DFT results

formula, system, functional, remark, ¹⁷⁷Hf HFC principal value A_ii (lowest in magnitude) [MHz], ¹⁷⁷Hf principal hyperfine coupling constant (middle by magnitude) [MHz], ¹⁷⁷Hf principal hyperfine coupling constant (largest in magnitude) [MHz]
ferroelectric orthorhombic HfO₂, "vacancy-N pair (VO–NO), charge 0, spin 1/2, on the O site with 3 Hf at a mean 2.10 Å and the O site with 4 Hf at a mean 2.18 Å, about C1 symmetry, nucleus: Hf with 5 O at 2.08 to 2.19 Å and 1 N at 2.12 Å, 3.92 Å from the atom with the most spin", hybrid DFT (HSE06), "hardly checked against measurements for such a metal; the electron may be partly the host's own; the orbital term is left out, and may be large; the isotropic part lacks core polarization", 49.8, 51.7, 71.4